Computed values

formula; space group; method; result
Li2BaNpF8; #5; DFT (r2SCAN); "nearest neighbours (Li–F) 1.89 Å; nearest neighbours (Np–F) 2.23 Å; nearest neighbours (Ba–F) 2.59 Å"
SrPt2GeSb; #11; DFT (r2SCAN); "nearest neighbours (Pt–Ge) 2.53 Å; nearest neighbours (Pt–Sb) 2.68 Å; nearest neighbours (Sr–Pt) 3.27 Å"